Simulation summary

[EAM (force field)] MoAgPt in Cmmm (remark: doubtful: it relaxed to a cell whose proportions differ from the given one's by over 8%): bulk modulus = 136 GPa
[SevenNet-l3i5 (machine-learned potential)] Sn3VS6Se2 in C2: bulk modulus = 33 GPa
[MACE-MPA-0 (machine-learned potential)] Cd12Mo in Im-3: bulk modulus = 52 GPa
[SevenNet-l3i5 (machine-learned potential)] Al7As3Bi4 in R3m: bulk modulus = 46 GPa
[DFT-r2SCAN] Ag3ClI2 in Imm2: bulk modulus = 30 GPa
[MACE-MPA-0 (machine-learned potential)] W5Mn2 in C2/m: bulk modulus = 243 GPa
[GFN1-xTB (tight binding)] Al2PAs in P4/mmm: bulk modulus = 89 GPa
[PET-OMat-S (machine-learned potential)] Ni3PtZr2Si4 in P-4m2: bulk modulus = 168 GPa
[PET-MAD-S 1.6 (machine-learned potential)] AgMgRbTe2 in Cmme: bulk modulus = 17 GPa
[MACE-MPA-0 (machine-learned potential)] AcLi2NaP2 in P-3m1: bulk modulus = 51 GPa
[BEEF-vdW] In6CoLa in P4/mmm: bulk modulus = 52 GPa
[DFT-r2SCAN] FeTa6Sb2 in P-62m: bulk modulus = 195 GPa